{"formula": "monoclinic ZrO2", "sg": "P21/c", "case": "Al on Zr's site, charge +1, spin 1, about C1 symmetry, nucleus: Zr with 7 O at 2.03 to 2.28 Å, 2.28 Å from the atom with the most spin", "xc": "PBEsol on HSE06 geometries", "remark": "a lower, rearranged state exists; the isotropic part lacks core polarization", "b(⁹¹Zr) (axial hf coupling, A∥ = a + 2b) [MHz]": 0.44}